{"formula": "SnO2", "sg": "P42/nmc", "xc": "rigid-ion Morse (force field)", "frequency of the highest optical mode at Γ in the computed cell [cm-1]": 792.3}
{"formula": "Al4As2PSb", "sg": "Pm, No. 6", "xc": "GFN1-xTB (tight binding)", "frequency of the highest optical mode at Γ in the computed cell [cm-1]": 413.2, "energy of mixing ΔE_mix (reference states: Al4As3Sb and Al4P3Sb, both in space group Amm2) [meV/atom]": -10.76}
{"formula": "Sr4Hf2ZrTiO12", "sg": "P4/m, No. 83", "xc": "MACE-MPA-0 (machine-learned potential)", "frequency of the highest optical mode at Γ in the computed cell [cm-1]": 813.4}
{"formula": "indium antimonide (InSb)", "xc": "RPBE+D3", "remark": "doubtful", "frequency of the highest optical mode at Γ in the computed cell [cm-1]": 163.8}
{"formula": "Cs2PdHgI5Cl", "sg": "Fmm2, No. 42", "xc": "SevenNet-0 (machine-learned potential)", "frequency of the highest optical mode at Γ in the computed cell [cm-1]": 233.8}
{"formula": "Sc2YAlSi4O14", "sg": "C2, No. 5", "xc": "SevenNet-l3i5+D3(BJ) (machine-learned potential)", "frequency of the highest optical mode at Γ in the computed cell [cm-1]": 1078}
{"formula": "Na3SbSe3S", "sg": "R3m, No. 160", "xc": "r2SCAN", "frequency of the highest optical mode at Γ in the computed cell [cm-1]": 375.4, "energy of mixing ΔE_mix (reference states: Na3SbS4 and Na3SbSe4, both in space group I-43m) [meV/atom]": -2.621}
{"formula": "lithium sodium carbonate (NaLiCO3)", "sg": "C2/m, No. 12", "xc": "r2SCAN", "frequency of the highest optical mode at Γ in the computed cell [cm-1]": 1473}
{"formula": "InAlSe2", "case": "2D slab", "xc": "r2SCAN", "frequency of the highest optical mode at Γ in the computed cell [cm-1]": 380.6}
{"formula": "Mg2Sb2Se5S", "case": "2D slab", "xc": "PBE", "frequency of the highest optical mode at Γ in the computed cell [cm-1]": 337.5}
{"formula": "CaMgCo4O8", "sg": "Amm2, No. 38", "xc": "LDA", "frequency of the highest optical mode at Γ in the computed cell [cm-1]": 675.5}
{"formula": "Al3GaO6", "sg": "R3, No. 146", "xc": "MACE-MPA-0 (machine-learned potential)", "frequency of the highest optical mode at Γ in the computed cell [cm-1]": 707.7}
{"formula": "aluminium fluoride (AlF3)", "case": "2D slab", "xc": "PW91", "frequency of the highest optical mode at Γ in the computed cell [cm-1]": 729.0}
{"formula": "GeHf2N4", "sg": "P21/m", "xc": "PET-MAD-S 1.6+D3(BJ) (machine-learned potential)", "frequency of the highest optical mode at Γ in the computed cell [cm-1]": 910.0}
{"formula": "BaPbZrSnO6", "sg": "F-43m, No. 216", "xc": "PBE", "frequency of the highest optical mode at Γ in the computed cell [cm-1]": 755.1}
{"formula": "BaSrZrTiO6", "sg": "F-43m", "xc": "r2SCAN", "frequency of the highest optical mode at Γ in the computed cell [cm-1]": 814.2}
{"formula": "Zn2SeS", "sg": "P-4m2, No. 115", "xc": "PBEsol", "frequency of the highest optical mode at Γ in the computed cell [cm-1]": 301.5, "energy of mixing ΔE_mix (reference states: ZnS and ZnSe, both in space group F-43m) [meV/atom]": 9.879}
{"formula": "SnZn3O4", "sg": "Cm, No. 8", "xc": "MACE-MPA-0 (machine-learned potential)", "frequency of the highest optical mode at Γ in the computed cell [cm-1]": 547.8}
{"formula": "Cd4STe3", "sg": "Pmm2, No. 25", "xc": "r2SCAN", "frequency of the highest optical mode at Γ in the computed cell [cm-1]": 253.3}
{"formula": "aluminum nitride (AlN)", "case": "2D slab", "xc": "revPBE", "frequency of the highest optical mode at Γ in the computed cell [cm-1]": 855.6}
{"formula": "scandium niobate (ScNbO4)", "sg": "I-4m2, No. 119", "xc": "PBEsol", "frequency of the highest optical mode at Γ in the computed cell [cm-1]": 862.1}
{"formula": "CsPbCl3", "sg": "R3m", "xc": "PBEsol", "frequency of the highest optical mode at Γ in the computed cell [cm-1]": 262.8}
{"formula": "BaPbHf2O6", "sg": "I4mm, No. 107", "xc": "PBEsol", "frequency of the highest optical mode at Γ in the computed cell [cm-1]": 813.5}
{"formula": "NaLiI6O16", "sg": "P-4, No. 81", "xc": "PBE", "frequency of the highest optical mode at Γ in the computed cell [cm-1]": 783.4}